Calculated properties

Within mBJ, tetragonal Ga$_2$S$_2$Te (#109) is found to have a calculated largest spacing between adjacent energy levels near the Fermi level of 2.872 eV and a calculated highest occupied to lowest unoccupied eigenvalue gap of 2.872 eV.
Within r2SCAN, a Sb-on-Sn substitution (Sb$_{Sn}$) in hexagonal NaSnN (#186) (25% Sb doping) is found to have a calculated largest spacing between adjacent energy levels near the Fermi level of 0.846 eV and a calculated highest occupied to lowest unoccupied eigenvalue gap of 0.000 eV.